At the revTPSS level, the (10-10) surface plane of lonsdaleite Si (6.6 Å film with H-terminated surfaces) shows an ionization energy of 4.77 eV.